First-principles data

Q: What does HSEsol give for a 2D slab of GeS<sub>2</sub>?
A: The E<sub>vac</sub> − E<sub>VBM</sub> is 6.35 eV.

Q: What does HSE06@PBE give for a sheet of TlGaSe2 (remark: doubtful)?
A: The E<sub>vac</sub> − E<sub>VBM</sub> is 5.66 eV.

Q: What does DFT-PBE give for a 2D slab of As<sub>4</sub>Se<sub>3</sub>S<sub>3</sub> (+1% uniaxial strain along a shortest lattice vector) (remark: doubtful)?
A: The E<sub>vac</sub> − E<sub>VBM</sub> is 5.36 eV.

Q: What does DFT-PBEsol give for a 2D slab of BiSbSe<sub>3</sub> (+1.2% biaxial strain in its plane)?
A: The E<sub>vac</sub> − E<sub>VBM</sub> is 5.70 eV.

Q: What does DFT-PBEsol give for a 2D slab of MoWTe<sub>4</sub> (+2% biaxial strain in its plane)?
A: The E<sub>vac</sub> − E<sub>VBM</sub> is 4.93 eV.

Task: estimate the DFT-PBEsol result for a 2D slab of MgSnO<sub>2</sub>.
Answer: E<sub>vac</sub> − E<sub>VBM</sub> 5.19 eV

Q: What does HSE06@PBE give for a 2D slab of SnBa<sub>3</sub>O<sub>4</sub> (-1% uniaxial strain along a shortest lattice vector) (remark: doubtful)?
A: The E<sub>vac</sub> − E<sub>VBM</sub> is 4.15 eV.

Task: estimate the PBEsol+D3(BJ) result for a 2D slab of ZnCdCl<sub>4</sub>.
Answer: E<sub>vac</sub> − E<sub>VBM</sub> 7.69 eV

Q: What does DFT-r2SCAN give for a 2D slab of MoWS<sub>4</sub> (-0.5% biaxial strain in its plane)?
A: The E<sub>vac</sub> − E<sub>VBM</sub> is 6.02 eV.

Task: estimate the DFT-PBE result for a 2D slab of MoWSe<sub>3</sub>Te (-0.75% uniaxial strain along a shortest lattice vector) (remark: doubtful).
Answer: E<sub>vac</sub> − E<sub>VBM</sub> 5.22 eV

Task: estimate the DFT (LDA) result for a 2D slab of ScSbSeSTe (remark: doubtful).
Answer: E<sub>vac</sub> − E<sub>VBM</sub> 6.31 eV

Q: What does revPBE+D3(BJ) give for a 2D slab of InSe?
A: The E<sub>vac</sub> − E<sub>VBM</sub> is 5.37 eV.

Task: estimate the HSE06@PBE result for a 2D slab of GaInTe<sub>2</sub>.
Answer: E<sub>vac</sub> − E<sub>VBM</sub> 5.71 eV

Q: What does DFT-HSE06 give for a 2D slab of SnSe<sub>2</sub> (+1.5% biaxial strain in its plane)?
A: The E<sub>vac</sub> − E<sub>VBM</sub> is 6.63 eV.

Task: estimate the DFT (LDA) result for a sheet of Nb2MoWS8 (-0.5% biaxial strain in its plane).
Answer: E<sub>vac</sub> − E<sub>VBM</sub> 6.18 eV

Q: What does DFT-PBE give for a 2D slab of Bi<sub>4</sub>Te<sub>3</sub>Se<sub>3</sub> (+0.75% biaxial strain in its plane)?
A: The E<sub>vac</sub> − E<sub>VBM</sub> is 5.67 eV.

Task: estimate the DFT-PBEsol result for a sheet of BiInSe3 (+1.2% uniaxial strain in its plane, at right angles to a shortest lattice vector).
Answer: E<sub>vac</sub> − E<sub>VBM</sub> 5.65 eV

Task: estimate the DFT-r2SCAN result for an atomically thin sheet of Ga4 S2 Se1 Te1 (remark: doubtful).
Answer: E<sub>vac</sub> − E<sub>VBM</sub> 5.56 eV

Task: estimate the DFT-PBEsol result for a 2D slab of TiHf<sub>3</sub>SSe<sub>7</sub> (+1% biaxial strain in its plane).
Answer: E<sub>vac</sub> − E<sub>VBM</sub> 5.52 eV

Q: What does DFT-HSE06 give for a 2D slab of MoSSe (remark: doubtful)?
A: The E<sub>vac</sub> − E<sub>VBM</sub> is 5.84 eV.

Task: estimate the DFT-PBE result for a 2D slab of PtZrS<sub>2</sub>Se<sub>2</sub> (+3% uniaxial strain in its plane, at right angles to a shortest lattice vector) (remark: doubtful).
Answer: E<sub>vac</sub> − E<sub>VBM</sub> 5.38 eV

Q: What does DFT-HSE06 give for a 2D slab of Ti<sub>2</sub>S<sub>3</sub>Se (on the lattice of Hf2S3Se) (remark: doubtful: the cells may differ in a second way, such as a distortion that only some of them made, so their differences needn't come from the stated change)?
A: The E<sub>vac</sub> − E<sub>VBM</sub> is 6.65 eV.

Q: What does HSE06@PBE give for a sheet of GaS?
A: The E<sub>vac</sub> − E<sub>VBM</sub> is 6.84 eV.

Q: What does PW91 give for a 2D slab of Pt<sub>2</sub>HfSSe<sub>5</sub> (-2% uniaxial strain along a shortest lattice vector) (remark: doubtful)?
A: The E<sub>vac</sub> − E<sub>VBM</sub> is 5.40 eV.